N$_{2}$H$_{4}$ adsorbed on bare α-quartz SiO$_{2}$(0001) with siloxane-bridge termination, non-dissociative adsorption, θ = 0.70 nm⁻² by rev-vdW-DF2//r2SCAN+rVV10 (remark: not checked against measurements) => adsorption energy (negative if bound) -0.33 eV